DFT-r2SCAN predicts that YbSiF6 (R-3m) has a mass per unit volume of 5.97 g cm⁻³, an energy relative to competing phases of -15 meV atom⁻¹ and a cohesive energy E_c of 5.16 eV/atom.

DFT-r2SCAN gives RbTcO3 (Pm-3m) a mass per unit volume of 6.31 g cm⁻³, an energy relative to competing phases of 101 meV atom⁻¹, a cohesive energy E_c of 4.79 eV/atom and a DOS at the Fermi level of 0.51 per eV per atom.

r2SCAN+rVV10 predicts that monoclinic CsRbLi6S4 (Cm) has a mass per unit volume of 2.57 g cm⁻³, an energy relative to competing phases of 41 meV atom⁻¹ and a cohesive energy E_c of 3.39 eV/atom.

r2SCAN+rVV10 predicts that phenakite-type LiZnPO4 has a mass per unit volume of 3.45 g cm⁻³, an energy relative to competing phases of -20 meV atom⁻¹ and a cohesive energy E_c of 4.97 eV/atom.

DFT-r2SCAN gives half-Heusler ZrNiGe a mass per unit volume of 7.36 g cm⁻³, an energy relative to competing phases of -96 meV atom⁻¹ and a cohesive energy E_c of 5.60 eV/atom.

r2SCAN+rVV10 predicts that hexagonal NaNbSe2 (P63/mmc) has a mass per unit volume of 5.64 g cm⁻³, an energy relative to competing phases of -41 meV atom⁻¹ and a cohesive energy E_c of 4.53 eV/atom.

DFT-r2SCAN gives PbBiO2Br (I4mm) a mass per unit volume of 8.44 g cm⁻³ and an energy relative to competing phases of 14 meV atom⁻¹.

vdW-DF-cx predicts that hexagonal Hg2Ta3S6 (P-6m2) has a mass per unit volume of 8.18 g cm⁻³, an energy relative to competing phases of 23 meV atom⁻¹ and a DOS at the Fermi level of 0.67 per eV per atom.

DFT-r2SCAN predicts that tetragonal Ag2MgGeS4 (I-4) has a mass per unit volume of 4.08 g cm⁻³.

DFT-r2SCAN gives YbRh6P4 (P-6m2) a mass per unit volume of 9.81 g cm⁻³, an energy relative to competing phases of 39 meV atom⁻¹, a cohesive energy E_c of 5.33 eV/atom and a DOS at the Fermi level of 0.78 per eV per atom.

DFT-r2SCAN predicts that cubic LiOs2Si (Fm-3m) has a mass per unit volume of 14.27 g cm⁻³, a cohesive energy E_c of 5.70 eV/atom and a DOS at the Fermi level of 0.74 per eV per atom.

DFT-r2SCAN predicts that B-Ta2O5 (C2/c) has a mass per unit volume of 8.75 g cm⁻³, an energy relative to competing phases of -112 meV atom⁻¹ and a cohesive energy E_c of 7.39 eV/atom. In the lab, Ta2O5 (phase not stated) shows a cohesive energy of 7.16 eV per atom (atomization enthalpy at 298 K, from measured heats, thermochemical cycle). In the lab, Ta2O5 (rhombic) shows a density of 8.2 g/cm³.